According to r2SCAN+rVV10, one H2O molecule in amorphous phase of Si4O5N2 (at one cell's bottleneck, in a ring of 7 Si, 3 N and 4 O atoms, centred 2.07 Å from the nearest atom of the undisturbed glass, closest contact H to O 1.73 Å, at the transition state) (remark: a learned potential made the glass; for the intact gas, which may also react with the glass; a lower path may be missing) has a Bader charge of the molecule of -0.04 e, a longest bond length in the molecule of 0.975 Å, a largest displacement of an atom of the glass of 0.27 Å and a strain energy of the glass of 1.15 eV.